crystal & case & functional & remark & result \\
\hline
unsupported 6-cation-layer (001) slab cleaved from ferroelectric o-ZrO2 (Pca21) & polar axis c, with 2 NH3 taken up on each face per 27 Å² cell, faces named by its polarization as cut & r²SCAN on r²SCAN+rVV10 geometries & not checked against measurements; the film left that phase as it relaxed, and what it became depends on the search; rough, as the bare film leaves this phase & adsorption energy per NH3 relative to the bare film (negative if favorable) -0.810 eV \\
unsupported 8-cation-layer Hf0.5Zr0.5O2 (100) slab cleaved from the tetragonal P42/nmc phase & indexed on a 3.6 × 3.6 × 5.2 Å cell, Hf and Zr in alternate planes, with 3 × (O replaced by NH) on each face per 37 Å² cell & LDA on r²SCAN+rVV10 geometries & not checked against measurements; it may have no barrier to the lower form; rough, as the bare film leaves this phase; only metastable & reaction energy relative to the bare film per O replaced by NH, with NH3 consumed and H2O released (negative if favorable) 1.056 eV \\
unsupported 6-cation-layer (001) slab cleaved from ferroelectric o-HfO2 (Pca21) & polar axis c, with 1 × (3 O replaced by 2 N) on each face per 26 Å² cell, faces named by its polarization as cut & PBEsol on r²SCAN+rVV10 geometries & not checked against measurements; the film left that phase as it relaxed, and what it became depends on the search; rough, as the bare film leaves this phase & formation energy from the clean slab per 2 N substituted for 3 O (NH3 consumed, H2O released, negative if exothermic) 5.149 eV \\
freestanding (0001)-oriented film of wurtzite GaN (P63mc, 2 cation layers thick) & 2×2 cell, with 1 × (N³⁻ added on the positive face and N³⁻ taken off on the negative face) per 35 Å² cell, faces named by its polarization as cut & HSE06 on r²SCAN+rVV10 geometries & not checked against measurements; the film left that phase as it relaxed, and what it became depends on the search; the phase may yet survive in DFT; rough, as the bare film leaves this phase & per-pair energy of adding charges to the surfaces of the bare film (negative means energetically favourable) 4.683 eV \\
freestanding (0001)-oriented film of wurtzite AlN (P63mc, 4 cation layers thick) & 2×2 cell, with 3 × (OH⁻ added on the positive face and H⁺ added on the negative face) per 33 Å² cell & r²SCAN on r²SCAN+rVV10 geometries & not checked against measurements; rough, as the bare film leaves this phase & H2O uptake energy of the bare film, normalised to the number of charge pairs placed on its faces (negative if favourable) -3.436 eV \\
a free-standing (0001) film of 2 cation layers cut from wurtzite (P63mc) ZnO & 2×2 cell, with 2 × (F⁻ added on the positive face and H⁺ added on the negative face) per 36 Å² cell & one-shot HSE06 on r²SCAN+rVV10 orbitals and geometries & not checked against measurements; rough, as the bare film leaves this phase & HF uptake energy of the bare film, normalised to the number of charge pairs placed on its faces (negative if favourable) -0.947 eV \\
isolated MgO(100) slab of 8 cation planes built from the B1 (Fm-3m) phase & 2×2 cell, with 2 NH3 taken up on each face per 35 Å² cell & r²SCAN+rVV10 & - & adsorption energy per NH3 relative to the bare film (negative if favorable) -0.609 eV \\
a free-standing (0001) film of 4 cation layers cut from hexagonal (P-3m1) La2O3 & indexed on a 3.9 × 3.9 × 6.1 Å cell, 2×2 cell, with 7 H2O taken up on each face per 53 Å² cell & r²SCAN on r²SCAN+rVV10 geometries & the same calculation in r2SCAN+rVV10 missed its lab check; the film left that phase as it relaxed, and what it became depends on the search; the phase may yet survive in DFT & adsorption energy per H2O relative to the bare film (negative if favorable) -1.068 eV \\